At the HSE06 without dispersion (on r²SCAN+rVV10's structures) level, rhombohedral Nb$_4$S$_9$ (space group R3m, rhombohedral) (scheme: MBD-FI, parts: layers) shows an exfoliation energy in HSE06 without a dispersion term of -4.9 meV/Å².
At the HSE06 without dispersion (on r²SCAN+U+rVV10's structures) level, Mn13V2O30 (space group R-3) (scheme: MBD-FI, parts: layers) shows an exfoliation energy in HSE06 without a dispersion term of -2.3 meV/Å².
According to HSE06 without dispersion (on r²SCAN+rVV10's structures), monoclinic WRe$_3$ON$_7$H$_4$ (space group Pm, monoclinic) (scheme: MBD-FI, parts: layers) has an exfoliation energy in HSE06 without a dispersion term of 90.2 meV/Å².
At the HSE06 without dispersion (on r²SCAN+D4's structures) level, Ta2Se (space group P4/nmm) (scheme: MBD-FI, parts: layers) shows an exfoliation energy in HSE06 without a dispersion term of 1.7 meV/Å².
At the HSE06 without dispersion (on r²SCAN+U+rVV10's structures) level, orthorhombic vanadium pentoxide (space group Pnma, orthorhombic) (scheme: MBD-FI, parts: layers) shows an exfoliation energy in HSE06 without a dispersion term of -3.3 meV/Å².
At the the tool for HSE06 with many-body dispersion level, Nb3Si2Se4S2F6 (space group P3) (scheme: MBD-FI, parts: layers) shows an exfoliation energy in HSE06 without a dispersion term of -1.7 meV/Å².
At the HSE06 without dispersion (on r²SCAN+rVV10's structures) level, BaCrP (space group P4/nmm) (scheme: MBD-FI, parts: layers) shows an exfoliation energy in HSE06 without a dispersion term of 15.1 meV/Å².
At the HSE06 without dispersion (on r²SCAN+rVV10's structures) level, AlV2O6F·2H2O (space group C2/m) (scheme: MBD-FI, parts: layers) shows an exfoliation energy in HSE06 without a dispersion term of 31.9 meV/Å².
According to the tool for HSE06 with many-body dispersion, hexagonal Zr$_2$TeI$_2$ (space group P$\bar{6}$2c, hexagonal) (scheme: MBD-FI, parts: layers) has an exfoliation energy in HSE06 without a dispersion term of -2.1 meV/Å².